Simulation summary

[RPBE] fcc-Cu bicrystal with interstitial O at the asymmetric Σ27 (1 -4 1)/(-11 -4 5) interface, 35.4° misorientation, site ranked 12 of 91 from the most stable by a learned potential, 1.23 solute atoms per nm² (remark: not checked against measurements; the solute changed the boundary's structure): impurity segregation energy from the most stable site in the copper bulk (negative if the impurity is bound) = -0.82 eV
[RPBE ΔSCF on r²SCAN+rVV10 geometries] clean (111) surface of iridium, B atom (in BH; bonded to H, and to 3 Ir of the surface) of reacted BH3 (split into BH (on Ir) and 2 × H (on Ir)), coverage 0.98 per nm² (remark: not checked against measurements; other products may be lower): XPS chemical shift of B 1s vs. B bonded to 3 H in BH3(g) (adsorbate-free surface work function added) = -4.08 eV
[HSE06-D3(BJ)//r²SCAN+rVV10] bulk NiCl2 in R-3m, etch reaction NiCl2(s) + PEt3(g) → NiCl2(PEt3)(g) (remark: only r2SCAN+rVV10 has a lab check's verdict; a structure isn't fully relaxed; another spin state is close in energy): overall reaction energy per atom removed = 1.02 eV
[rev-vdW-DF2//r²SCAN+rVV10] α-cristobalite SiO2(101) with 4.9 single silanols per nm², reaction O-Zr(C5H5)(NMe2)2* + NH3 → O-Zr(C5H5)(NH2)(NMe2)* + HNMe2 (co-reactant's ligand exchange; following O-H* + ZrCp(NMe2)3 → O-Zr(C5H5)(NMe2)2* + HNMe2; the grafted Zr is bonded to one O of the surface), 1.63 nm² cell (remark: not checked against measurements; other bonds change too): reaction energy from separated reactants to separated products = 0.24 eV, ΔE_rxn from the separated reactants to the adsorbed products, prior to desorption = -0.31 eV, desorption energy of the volatile product = 0.54 eV
[HSE06 hybrid DFT] monoclinic hafnium(IV) oxide, diffusion of the Nb_Hf-V_Hf complex, path: the lowest for long-range travel along one line, charge -3 (remark: a rival form or path lies close; not checked against measurements): volume of migration, defined as +∂E_m/∂p = 5.4 Å^3, strain derivative of the migration barrier for biaxial strain in the (001) plane (tensile positive) = 12 meV/%, dE_m/dε (uniaxial stress ∥ [100], tensile ε > 0) = -76 meV/%
[scalar-relativistic CCSD(T)] an isolated pair of neutral Se and La atoms, lowest electronic state found, relative to the separate atoms (remark: not checked against measurements): interaction potential at an internuclear distance of 1.8 Å = 6.021 eV, interaction potential at an internuclear distance of 2 Å = -0.741 eV, interaction potential at an internuclear distance of 2.2 Å = -3.817 eV
[PBE0-D3(BJ) on r²SCAN+rVV10 geometries] silicon-rich hydrogenated amorphous silicon nitride (SiN:H) with 13% H (modelled as Si52N56H16), reaction Si-N + HF → Si-F + H-N of one molecule with one Si-N bond, at one 1.75 Å bond picked for a low transition state, with the attacked Si bonded to 3 N and 1 Si, and the leaving N to 3 Si at angles of 113° and 116° to the bond (remark: the glass is a bond-switching model): computed Γ-point band gap of the cell before the molecule is introduced = 4.09 eV, computed E_g (supercell, Γ, pre-reaction complex) = 4.08 eV
[RPBE] B2 nickel monoaluminide in #221, point defect Ta_Ni (remark: not checked against measurements): V_rel = 12.6 Å^3, dE_f/dε for biaxial strain in the (001) plane, tension positive = -81 meV/%, strain coefficient of the formation energy for uniaxial stress along [100], tension positive = -24 meV/%
[PBE0-D3(BJ)] gaseous [AlCl2(OH)]2: electric dipole moment = 0.01 D, highest occupied molecular orbital (HOMO) energy = -9.17 eV, computed HOMO-LUMO energy gap = 7.94 eV, E_ZPE = 99.2 kJ mol⁻¹, standard molar entropy S°_m(298 K) = 444 J/(mol K), harmonic frequency of the strongest IR band = 929 cm-1
[RPBE ΔSCF on r²SCAN+rVV10 geometries] bare W(110), surface W atom (bonded to 10 W, and to F of the adsorbate; level with the adsorbate-free surface's top heavy atom; one of 4 alike) beside reacted NF3 (split into N (on W) and 3 × F (on W)), coverage 0.88 per nm² (remark: its lab check passed, but had no case like this; other products may be lower): tungsten 4f7/2 electron binding energy below the Fermi level after calibration against a single experimental peak = 31.38 eV, binding energy offset of the tungsten 4f7/2 photoemission peak from the substrate's own peak = -0.01 eV
[RPBE//r²SCAN+rVV10] Si0.5Ge0.5(100)-(2×1) surface, each dimer atom capped by one H, etch step (*Ge)2(*SiH)GeF + HF(g) → (*Ge)2GeF2 + *SiH2 (HF breaking the Ge-Si dimer bond), 1.22 nm² cell (remark: r2SCAN+rVV10 missed its lab check on barriers; one random arrangement of the alloy): intrinsic activation energy (relative to the adsorbed reactant) = 1.50 eV, transition state energy with respect to the separated reactants = 1.33 eV, reverse reaction barrier = 1.61 eV
[PBE0-D3(BJ)//ωB97X-D3(BJ)] gas-phase dissociative ionization e⁻ + Zn(Me-amd)2 → Zn(Me-amd) + Me-amd⁺ (rearranged) + 2 e⁻, Me-amd: N,N'-dimethylacetamidinato (remark: not checked against measurements): 0 K thermochemical threshold energy = 11.76 eV
[transition-state theory on HSE06-D3(BJ)//r²SCAN+rVV10] amorphous Ta2O5 surface with an OH density of 4.7 nm⁻², tricarbonyl(trimethylenemethane)ruthenium adsorbed on a full inhibitor layer of acetic acid (bound by AcOH + OH* → C2H3O2* + H2O; 3.9 per nm²), 1.27 nm² cell (remark: not checked against measurements; one patch of a glass that a learned potential made; the slab has a lower form; with estimated vibrations): E_a(molecular desorption, 250 °C) in the Arrhenius rate law = 0.78 eV, log10 of the rate constant for non-dissociative desorption in s⁻¹ at 150 °C = 8.3, log10 of the rate constant for non-dissociative desorption in s⁻¹ at 250 °C = 10.1, log10 of the rate constant for non-dissociative desorption in s⁻¹ at 350 °C = 11.3
[r²SCAN+rVV10] clean 2×1-reconstructed Si(001) surface, band of the Ge-H stretch of GeH bonded to three Si (one mode per cell) at the reacting site after the step AsH3(g) → AsH2* + H* (at neighbouring atoms of two dimers in one row (bare Si and bare Ge)), 2.4 nm² cell (remark: the product may have lower forms): mean bond length ⟨r⟩ of the stretching bonds = 1.533 Å, bond-projected interatomic force constant in Cartesian coordinates = 15.5 eV/Å²
[HSE06 hybrid DFT] wurtzite beryllium monoxide, point defect Ta_Be, with the pure elements as reservoirs (remark: a hybrid suits this metal reservoir poorly; not checked against measurements): formation energy at the VBM for charge state -1 = 17.17 eV, formation energy at the VBM for charge state -4 = 42.26 eV
[DFT (PBEsol)] perovskite SrHfO3 with 1 V_Hf + 2 V_O per 8 f.u., lowest arrangement found, stress-free, space group P1, pseudocubic axes a ≤ b ≤ c (remark: not checked against measurements): a-axis length = 4.052 Å, b = 4.052 Å, lattice constant c = 4.117 Å, volume per f.u. = 67.58 Å^3, average inter-octahedral bond angle at the shared anions = 157.3 degrees, largest absolute difference between a cell angle and 90° = 1.2 degrees
[CCSD(T)//ωB97X-D3(BJ)] RuO⁺ formation from gas-phase RuOCl (e⁻ + RuOCl → RuO⁺ + Cl + 2e⁻) (remark: not checked against measurements; some of this molecule's thresholds have a large triples correction; a ground state's spin is unsure; spin-contaminated): 0 K thermochemical threshold energy = 12.14 eV
[DFT-LDA] AlN (wurtzite), Ca content 16.7% and Hf content 16.7% of cation sites, (0001) film at +3% biaxial strain, one quasi-random Al32Ca8Hf8N48 cell, single domain (remark: the same calculation in r2SCAN+rVV10 missed its lab check): clamped-film piezoelectric coefficient d33,f along the film normal = 19.35 pm/V
[LAK on r²SCAN geometries] a-In–Ga–Zn–O with cation ratio In:Ga:Zn = 1:3:2, O atom (bonded to 3 Ga and 1 Zn; 2.79 Å from the defect) at an O vacancy holding two H (charge 0; as two H on metals; the missing O was bonded to 1 Ga and 3 Zn; nearest metals Ga at 1.8 Å, Zn at 2.0 Å, Zn at 2.2 Å, Zn at 2.2 Å and Ga at 3.0 Å) (remark: such values missed their lab check; a learned potential made the glass): C_Q(¹⁷O) = -2.13 MHz
[RPBE//rev-vdW-DF2] reaction 3 Pt(MeCp)(CH3)3(g) + 1/2 Si2Cl6(g) → Pt3Si(s) + 3 cyclo[C(CH2)CHCHCHCH](g) + 9/4 C2H4(g) + 9/2 CH4(g) + 3 HCl(g) (remark: this method missed its lab check, putting depositions too far uphill): ΔE_el for the reaction = -1.47 eV, Gibbs free energy of reaction at 200 °C and 1 bar partial pressure of each gas = -7.96 eV, Gibbs free energy of reaction at 300 °C and 1 bar partial pressure of each gas = -9.16 eV, Gibbs free energy of reaction at 400 °C and 1 bar partial pressure of each gas = -10.34 eV
[optB88-vdW//rev-vdW-DF2] the reaction BH2I* → BHI* + H* on Mo(321) (remark: the same calculation in rev-vdW-DF2 missed its lab check): E_TS − E_IS, with the adsorbed reactant as initial state = 0.68 eV, E_TS − E(gas-phase reactant) = -2.50 eV
[LAK on r²SCAN geometries] In2O3 (amorphous), O atom (bonded to 4 In; 3.14 Å from the defect) at an O vacancy holding one H (charge +1; as H on metal; the missing O was bonded to 3 In; nearest metals In at 2.0 Å, In at 2.2 Å, In at 2.5 Å, In at 3.2 Å and In at 3.7 Å) (remark: such values missed their lab check; a learned potential made the glass): C_Q(¹⁷O) = -1.92 MHz
[RPBE] CaF2-type cobalt disilicide, point defect P_Si (remark: not checked against measurements): isotropic elastic dipole (positive for lattice expansion) = -1.1 eV
[ωB97X-D3(BJ)] gaseous W(vinyl)F5, name: pentafluoro(vinyl)tungsten: zero-point vibrational energy (ZPVE) = 1.477 eV
[r²SCAN+rVV10] α-AlF3(11-20), ligand transfer F* + Al(CH3)3 → CH3* + AlF(CH3)2, which hands CH3 to a top Al atom (originally bonded to 5 F), 1.39 nm² cell: zero-point energy correction to the activation barrier, relative to the adsorbed state = -0.02 eV, ΔZPE‡ (separated reactants → TS) = 0.09 eV, ZPE correction to the adsorption energy before reaction = 0.11 eV, change in zero-point energy from the separated reactants to the separated products = 0.02 eV
[r²SCAN+rVV10//rev-vdW-DF2] SiHCl3_ads → SiCl3_ads + H_ads on silicon-terminated TiSi2(111) with the C54 structure (remark: not checked against measurements; an adsorbed state has a lower form, perhaps behind a barrier; a pose with a barely broken bond is lower): ΔE_rxn (species adsorbed separately) = -0.66 eV
[CCSD(T)//ωB97X-D3(BJ)] gas-phase dissociation Si(OH)2(OMe)2 → Si(OH)(OMe)2 + OH (remark: not checked against measurements): dissociation energy at 0 K = 5.94 eV
[harmonic transition-state theory on rev-vdW-DF2] surface reaction Al(CH3)3Cl* + Cu* → Al(CH3)2Cl* + Cu(CH3)* on the Al-terminated (001) surface of θ-CuAl2 (remark: this method missed its lab check on barriers; the saddle is only one stage's, and another may be higher; DFT didn't follow the whole path): log10 of the backward rate constant in site⁻¹ s⁻¹ at 300 °C and unit coverages = 5.8
[r²SCAN+rVV10//rev-vdW-DF2] C2H4(ads) → CH2CH(ads) + H(ads) on Si-terminated RhSi(011) (MnP type, axes b < a < c) (remark: the same calculation in rev-vdW-DF2 missed its lab check): E_TS − E_IS, with the adsorbed reactant as initial state = 0.90 eV, E_TS − E(gas-phase reactant) = -0.29 eV
[HSE06 ΔSCF on r²SCAN geometries] a-In–Ga–Zn–O with cation ratio In:Ga:Zn = 4:2:3, O atom (of a hydroxyl; neighbours Ga at 1.95 Å (which has 4 O), Zn at 2.02 Å (4 O), Zn at 2.25 Å (5 O); H at 0.979 Å; 0.98 Å from the defect) at interstitial H (charge -1; as a hydroxyl; nearest metals Ga at 2.3 Å, Zn at 2.5 Å, Zn at 2.5 Å, Zn at 2.5 Å and Ga at 2.6 Å) (remark: a learned potential made the glass; it may ionize in a larger cell; metals trap two of the electrons, and in HSE06 such forms are almost never as stable as charge +1; without the cell's charged background, about 0.2 eV higher per unit of positive charge): O 1s binding energy relative to the average for oxygen in the defect-free film = 1.90 eV
[HSE06 (relaxed in HSE06)] a-In-Zn-O (In:Zn = 1:3) containing an H_i defect (remark: a learned potential made the glass; not checked against measurements; the RPA puts such levels lower in energy; some of its traps are shallow in r2SCAN, and may ionise in a larger cell): standard deviation of the (+1/-1) charge transition level over sites = 0.20 eV, σ of ε(+1/-1) over sites, after any downhill hop at each charge = 0.21 eV, site-to-site spread (1σ) in the (+1/-1) defect level with only the hydride included in charge state -1 = 0.16 eV
[HSE06 hybrid DFT] Bi-doped polar orthorhombic Hf0.5Zr0.5O2 (Pca2₁) with Bi on 18.8% of cation sites and charge-compensating vacancies on 4.69% of O sites, stress-free, one quasi-random Hf13Zr13Bi6O61 cell (remark: not checked against measurements): cell length a = 5.312 Å, lattice parameter b = 5.136 Å, c = 5.163 Å